- aluminium trichloride, sheet, biaxial strain ε_∥ = +3%: DFT-PBE avg. NN distance r_NN 2.370 Å, distance between the outermost atomic planes 2.659 Å, shortest Cl–neighbor distance in the first coordination shell 2.370 Å, largest Cl–ligand distance in the first coordination shell 2.370 Å
- tetragonal NbTiSr2O6 (space group P4/mmm), +1.5% biaxial strain in (001), no Poisson relaxation: DFT-PBEsol avg. NN distance r_NN 2.141 Å, shortest O–neighbor distance in the first coordination shell 1.968 Å, largest O–ligand distance in the first coordination shell 2.011 Å
- cubic ZrTiCaSrO6 (space group F-43m), cell parameters taken from SrCaHfZrO6: DFT (r2SCAN) avg. NN distance r_NN 2.190 Å, average of the 6 shortest interatomic distances from the Ti site 1.997 Å
- NbZrSnSe6, sheet: DFT-PBEsol avg. NN distance r_NN 2.620 Å, distance between the outermost atomic planes 3.118 Å, lattice constant a 6.507 Å, average of the 6 shortest interatomic distances from the Nb site 2.594 Å